First-principles data

r2SCAN gives an O atom (bonded to 2 Ga and 1 Zn; to 1 In, 2 Ga and 1 Zn without the defect; 2.57 Å from the defect) at interstitial H (charge -1; as a hydroxyl; nearest metals Zn at 2.4 Å, Ga at 2.4 Å, Ga at 2.5 Å, Ga at 2.7 Å and In at 2.9 Å) in amorphous In-Ga-Zn-O (In:Ga:Zn = 3:2:1) (remark: such values missed their lab check; a learned potential made the glass; metals trap two of the electrons, and in HSE06 such forms are almost never as stable as charge +1; includes a lasting rearrangement of the glass) a ¹⁷O C_Q of 4.18 MHz and an asymmetry parameter η of the electric field gradient tensor of 0.41.
HSE06 on r2SCAN geometries predicts that an O atom (bonded to 2 In and 2 Ga; 2.88 Å from the defect) at interstitial H (charge -1; as a hydroxyl; nearest metals Ga at 2.5 Å, In at 2.7 Å, In at 2.8 Å, In at 3.0 Å and In at 3.1 Å) in amorphous indium gallium oxide with an atomic In:Ga ratio of 2:1 (remark: such values missed their lab check; a learned potential made the glass; it may ionize in a larger cell; metals trap two of the electrons, and in HSE06 such forms are almost never as stable as charge +1; includes a lasting rearrangement of the glass) has a ¹⁷O C_Q of 1.76 MHz.
LAK on r2SCAN geometries predicts that an O atom (bonded to 1 In and 2 Ga; 2.85 Å from the defect) at an O vacancy (charge 0; the missing O was bonded to 2 In and 1 Ga; nearest metals In at 1.6 Å, Ga at 1.8 Å, In at 2.7 Å, Ga at 3.0 Å and Ga at 3.3 Å) in amorphous indium gallium oxide with an atomic In:Ga ratio of 1:2 (remark: such values missed their lab check; a learned potential made the glass) has a ¹⁷O C_Q of 5.50 MHz.
r2SCAN gives an O atom (bonded to 2 Ga and 1 Zn; 3.00 Å from the defect) at an O vacancy (charge 0; the missing O was bonded to 2 Ga and 1 Zn; nearest metals Ga at 1.3 Å, Zn at 1.8 Å, Ga at 2.4 Å, Ga at 2.9 Å and Zn at 3.5 Å) in amorphous Ga-Zn oxide (Ga:Zn = 5:1) (remark: such values missed their lab check; a learned potential made the glass) a ¹⁷O C_Q of 5.23 MHz and an asymmetry parameter η of the electric field gradient tensor of 0.44.
HSE06 on r2SCAN geometries gives an O atom (neighbours Ga at 1.86 Å (which has 4 O), Ga at 1.91 Å (4 O), Ga at 1.94 Å (4 O); 2.72 Å from the defect) at an O vacancy with one H 3.0 Å away (charge -1; as H on metal; the missing O was bonded to 3 Ga; the metals nearest to the vacant site are Ga at 1.4 Å, Ga at 1.7 Å, Ga at 2.2 Å, Ga at 3.5 Å and Ga at 3.5 Å) in amorphous indium gallium oxide with an atomic In:Ga ratio of 1:5 (remark: such values missed their lab check; a learned potential made the glass; metals trap two of the electrons, and in HSE06 such forms are almost never as stable as charge +1; includes a lasting rearrangement of the glass) a ¹⁷O C_Q of 6.72 MHz and an asymmetry parameter η of the electric field gradient tensor of 0.21.
HSE06 on r2SCAN geometries gives an O atom (bonded to 2 Ga and 1 Zn; 3.03 Å from the defect) at an O vacancy with one H 2.5 Å away (charge -1; as H on metal; the missing O was bonded to 1 Ga and 2 Zn; the metals nearest to the vacant site are Ga at 1.6 Å, Zn at 1.7 Å, Zn at 2.2 Å, Ga at 2.9 Å and Ga at 3.3 Å) in amorphous gallium zinc oxide with an atomic Ga:Zn ratio of 1:1 (remark: such values missed their lab check; a learned potential made the glass; metals trap two of the electrons) a ¹⁷O C_Q of 5.44 MHz.
HSE06 on r2SCAN geometries gives an O atom (bonded to 4 Zn; 3.54 Å from the defect) at interstitial H (charge -1; as a hydroxyl; nearest metals Zn at 2.5 Å, Zn at 2.5 Å, Zn at 2.6 Å, Zn at 2.6 Å and Zn at 2.9 Å) in amorphous Ga-Zn oxide (Ga:Zn = 1:5) (remark: such values missed their lab check; a learned potential made the glass; it may ionize in a larger cell; metals trap two of the electrons, and in HSE06 such forms are almost never as stable as charge +1; includes a lasting rearrangement of the glass) a ¹⁷O C_Q of 3.12 MHz.
HSE06 on r2SCAN geometries gives an O atom (neighbours In at 2.13 Å (which has 6 O), In at 2.17 Å (6 O), In at 2.17 Å (5 O); 2.62 Å from the defect) at an O vacancy holding two H (charge 0; as two H on metals; the missing O was bonded to 2 In and 2 Zn; nearest metals Zn at 2.1 Å, In at 2.3 Å, In at 2.5 Å, In at 3.0 Å and Zn at 3.3 Å) in amorphous indium zinc oxide with an atomic In:Zn ratio of 2:1 (remark: such values missed their lab check; a learned potential made the glass; includes a lasting rearrangement of the glass) a ¹⁷O C_Q of 2.78 MHz and an asymmetry parameter η of the electric field gradient tensor of 0.57.